Calculated properties

| Crystal | System | Theory | Remark | Energy of the oxidized interface relative to the stoichiometric one (uncorrected, referenced to O2 at 0 K) [eV per O added] |
|---|---|---|---|---|
| ferroelectric Pca2_1 HfO2(001) film sandwiched between Ti-terminated TiN(111) electrodes under short-circuit conditions | 8 cation planes thick, rock-salt TiN strained to fit the film, abrupt single-domain model, polarization counted from cubic fluorite, with 1/2 O added for each outermost cation at its top interface, polarized toward the top interface | PBEsol on r²SCAN+rVV10 geometries | not checked against measurements; includes any change in the interface's reconstruction | -5.42 |
| wurtzite-type Al0.67Sc0.33N(0001) capacitor with Ti-terminated TiN(111) electrodes at zero bias | 8 cation planes thick, ordered alloy with zigzag chains of the rarer cation, rock-salt TiN strained to fit the film, single domain, with 1/3 O added for each outermost cation at its top interface, polarized away from the top interface | RPBE on r²SCAN+rVV10 geometries | not checked against measurements; the electrode is strained by up to 5.6%; an interface reacted; includes any change in the interface's reconstruction | -3.25 |